Ru(acac)2(CO)2 adsorbed on Ru(10-15) precovered with 5.9 CO per nm², 1.69 nm² cell, acac: acetylacetonate | r2SCAN+rVV10//rev-vdW-DF2 (remark: the same calculation in rev-vdW-DF2 missed its lab check on clean surfaces; an adsorbed state may be short-lived; it binds differently on the clean surface) | change in E_ads with respect to the pristine surface (positive = less strongly bound): 0.47 eV